Computed values

Q: What does HSE06 on r2SCAN geometries give for an In atom (bonded to 5 O; to 6 O without the defect; 2.35 Å from the defect) at an O vacancy holding one H (charge +1; as H on metal; the missing O was bonded to 1 In, 2 Ga and 1 Zn; nearest metals Ga at 1.9 Å, Zn at 2.1 Å, In at 2.3 Å, Ga at 2.5 Å and Ga at 2.9 Å) in amorphous InGaZnO4 (remark: such values missed their lab check, which had only other elements; a learned potential made the glass)?
A: The QCC C_Q for In-115 is 345 MHz.